Computed values

Formula, Theory, Remark, Result
In₀.₇₅Al₀.₁₈₇₅Ga₀.₀₆₂₅As₀.₇₅Sb₀.₂₅/GaSb heterojunction on GaSb(001), HSE06 with spin–orbit coupling, -, Ec(GaSb) - Ec(In₀.₇₅Al₀.₁₈₇₅Ga₀.₀₆₂₅As₀.₇₅Sb₀.₂₅) 0.604 eV; Ev(In₀.₇₅Al₀.₁₈₇₅Ga₀.₀₆₂₅As₀.₇₅Sb₀.₂₅) - Ev(GaSb) -0.446 eV; computed bandgap of In₀.₇₅Al₀.₁₈₇₅Ga₀.₀₆₂₅As₀.₇₅Sb₀.₂₅ 0.431 eV; computed bandgap of GaSb 0.589 eV
BaZrO3/La0.5Bi0.5InO3 on BaZrO3(001), a dielectric-dependent hybrid with spin–orbit coupling, this method failed a lab check: barrier for electrons, Ec(La₀.₅Bi₀.₅InO₃) - Ec(BaZrO₃) -0.373 eV
InAs/In₀.₆₂₅Al₀.₃₇₅P₀.₆₈₇₅Sb₀.₃₁₂₅ heterojunction on InAs(110), HSE06 with spin–orbit coupling, -, Ec(In₀.₆₂₅Al₀.₃₇₅P₀.₆₈₇₅Sb₀.₃₁₂₅) - Ec(InAs) 0.712 eV; Ev(InAs) - Ev(In₀.₆₂₅Al₀.₃₇₅P₀.₆₈₇₅Sb₀.₃₁₂₅) -0.129 eV; computed bandgap of InAs 0.300 eV; computed bandgap of In₀.₆₂₅Al₀.₃₇₅P₀.₆₈₇₅Sb₀.₃₁₂₅ 0.883 eV
In₀.₁₈₇₅Al₀.₆₈₇₅Ga₀.₁₂₅N/Al₀.₄₃₇₅Ga₀.₅₆₂₅N heterojunction on ZnO(0001), HSE06 with spin–orbit coupling, -, Ec(Al₀.₄₃₇₅Ga₀.₅₆₂₅N) - Ec(In₀.₁₈₇₅Al₀.₆₈₇₅Ga₀.₁₂₅N) 0.204 eV; computed bandgap of In₀.₁₈₇₅Al₀.₆₈₇₅Ga₀.₁₂₅N 3.69 eV; computed bandgap of Al₀.₄₃₇₅Ga₀.₅₆₂₅N 3.75 eV
In₀.₁₈₇₅Al₀.₆₈₇₅Ga₀.₁₂₅As/AlAs₀.₈₁₂₅P₀.₁₈₇₅ heterojunction on GaAs(001), HSE06 with spin–orbit coupling, -, Ec(AlAs₀.₈₁₂₅P₀.₁₈₇₅) - Ec(In₀.₁₈₇₅Al₀.₆₈₇₅Ga₀.₁₂₅As) -0.208 eV; Ev(In₀.₁₈₇₅Al₀.₆₈₇₅Ga₀.₁₂₅As) - Ev(AlAs₀.₈₁₂₅P₀.₁₈₇₅) 0.324 eV; computed bandgap of In₀.₁₈₇₅Al₀.₆₈₇₅Ga₀.₁₂₅As 1.84 eV; computed bandgap of AlAs₀.₈₁₂₅P₀.₁₈₇₅ 1.96 eV
In0.3125Ga0.6875Sb/In0.375Al0.625As0.5Sb0.5 on In0.25Al0.75Sb(001), HSE06 with spin–orbit coupling, -, Ec(In₀.₃₇₅Al₀.₆₂₅As₀.₅Sb₀.₅) - Ec(In₀.₃₁₂₅Ga₀.₆₈₇₅Sb) 0.295 eV; Ev(In₀.₃₁₂₅Ga₀.₆₈₇₅Sb) - Ev(In₀.₃₇₅Al₀.₆₂₅As₀.₅Sb₀.₅) 0.386 eV; computed bandgap of In₀.₃₁₂₅Ga₀.₆₈₇₅Sb 0.255 eV; computed bandgap of In₀.₃₇₅Al₀.₆₂₅As₀.₅Sb₀.₅ 0.937 eV
In0.0625Ga0.9375N/In0.25Al0.1875Ga0.5625N on GaN(10−10), HSE06 with spin–orbit coupling, -, Ec(In₀.₂₅Al₀.₁₈₇₅Ga₀.₅₆₂₅N) - Ec(In₀.₀₆₂₅Ga₀.₉₃₇₅N) -0.252 eV; computed bandgap of In₀.₀₆₂₅Ga₀.₉₃₇₅N 2.99 eV
GaN/Al0.875Ga0.125N on AlN(0001), HSE06 with spin–orbit coupling, -, Ec(Al₀.₈₇₅Ga₀.₁₂₅N) - Ec(GaN) 1.18 eV; computed bandgap of GaN 3.32 eV; computed bandgap of Al₀.₈₇₅Ga₀.₁₂₅N 5.33 eV